According to r2SCAN+SOC, the Sb_Sn defect in Sn2AlLa9 (P4/mmm) (1 in 4) has a substitutional energy of -0.63 eV. According to MACE-MPA-0 (machine-learned potential), the W_Mn defect in Ga4Mn (R-3m) (1 in 6) has a substitutional energy of 1.62 eV. According to DFT-r2SCAN, the Ag_Pd defect in A15 PdV3 (Pm-3n) (1 in 8) has a substitutional energy of 1.74 eV. At the DFT-HSE06 level, the Cd_Al defect in AlPt2 (Pnma) (1 in 8) shows a substitutional energy of 2.47 eV. According to DFT-PBEsol, the Mn_W defect (6-fold site) in W2Hf (P6_3/mmc) (1 in 24) has a substitutional energy of -0.09 eV. According to DFT-PBEsol, Cd substituting for B in NaBTiO4 (I-4) (1 in 5) has a substitutional energy of 6.34 eV. At the DFT-PBEsol level, the Y_Mg defect (12-fold site) in MgB7 (Imma) (1 in 4) shows a substitutional energy of 0.73 eV. At the DFT-HSE06 level, Ga substituting for Ge (3-fold site) in Ca3Ag2Ge4 (C2/m) (1 in 12) shows a substitutional energy of -0.04 eV. According to DFT-PBEsol, the Al_Ni defect (site 1 of 2) in Ni3GeS4 (I-42m) (1 in 12) has a substitutional energy of -0.89 eV. According to DFT-PBEsol, the Sn_Mg defect in Ir4Sc2Mg2B (I4/mmm) (1 in 8) has a substitutional energy of 0.50 eV. At the r2SCAN+SOC level, Pb substituting for Al in Ga5AlSb6 (Pmm2) (1 in 4) (remark: doubtful: it includes the strain energy of another functional's geometry) shows a substitutional energy of 1.35 eV. According to MACE-MPA-0 (machine-learned potential), the Ce_Mo defect in A15 IrMo3 (1 in 24) has a substitutional energy of 0.65 eV.